Simulation summary

We ran HSE06+BSE on MgS in P42/mnm (under biaxial strain of -2% in the (110) plane) and found that its refractive index at 589 nm with excitons is 2.229. When unstrained MgS (Fm-3m) is measured, the refractive index is 2.271 (at 589 nm, 298 K).

When Ta4WV in P4/mmm is calculated with PET-OMat-S (machine-learned potential), the bulk modulus is 194 GPa.